With GGA-PBEsol, we obtain for diffusive transport of carbon along the Σ3[11̄0](111) symmetric tilt GB in niobium (bcc) (remark: the same calculation in r2SCAN missed its lab check; a lower structure of the clean boundary exists) a migration barrier of the interstitial C (along [1-10]) of 1.28 eV and a migration barrier of the interstitial C (along [11-2]) of 1.33 eV.

With r2SCAN meta-GGA, we obtain for C diffusion along the Σ9 (221)[1-10] symmetric tilt grain boundary in fcc Rh (remark: this method missed its lab check) a migration barrier of the interstitial C (along [1-10]) of 0.47 eV and a migration barrier of the interstitial C (along [11-4]) of 1.82 eV.